Crystal	System	Theory	Remark	d(Si_ads–Ru_surf), shortest [Å]	Shortest bond from adsorbate Si to surface Si [Å]	Si-Cl bond length of the adsorbed species [Å]
SiCl adsorbed on Ru/Si-terminated CsCl-type RuSi(110) precovered with 14.4 F per nm²	slab cell with a surface area of 0.97 nm²	rev-vdW-DF2	the surface itself rearranges; the layer rearranges into a lower form than its reference; an adsorbed state may be short-lived; the layer has a lower arrangement that the search missed; the search may have missed a lower arrangement of the layer; may include a further rebuilding of the surface; the layer is metastable	2.36	2.41	2.04